Computed values

| formula | space group | case | method | remark | result |
|---|---|---|---|---|---|
| Ba3Hf2MnO9 | P-3m1 | neutral Ba vacancy (site 2 of 2), 30-atom cell, from the pure elements | GGA-PBEsol | - | formation enthalpy 8.48 eV |
| Sc-Ru-In compound Sc3Ru2In3 | P31m | - | vdW-DF3-opt2 | - | electronic DOS in a window of about ±0.4 eV centered on the Fermi energy 0.730 states/eV per atom |
| W5Mo3 | P4/mmm | (110) surface, 11.1 Å film | r2SCAN+SOC | - | work function 4.75 eV |
| Ti-Ta-Mo-Rh compound TiTaMoRh | F-43m | (110) slab, 11.1 Å thick film | MGGAC | - | work function 4.70 eV |
| Ti-Rh-Al compound TiRh2Al | I4/mmm | neutral titanium-on-aluminum antisite defect (Ti_Al), calculated in a cell of 32 atoms | GGA-PBEsol | - | electronic DOS in a window of about ±0.4 eV centered on the Fermi energy 0.546 states/eV per atom |
| CoB | I41/amd | (110) surface, 5.2 Å film | SOGGA | - | electronic DOS in a window of about ±0.2 eV centered on the Fermi energy 0.701 states/eV per atom |
| Co-Ru-Ni-Cu compound Co2RuNiCu3 | Amm2 | - | GGA-PBEsol | - | mass density 9.936 g/cm3; nearest-neighbor distance averaged over all atoms 2.463 angstrom; cell parameter a 3.543 angstrom; b 3.547 angstrom; c 24.91 angstrom; average distance d_avg from Co to the 12 nearest atoms 2.491 angstrom |
| yttrium indium gallium nitride Y3In3Ga2N8 | Pm | neutral vacancy on the indium sublattice (V_In) (site 3 of 3), 32-atom supercell, elemental reference states | OFR2 | doubtful: it includes the strain energy of another functional's geometry | formation enthalpy 5.96 eV |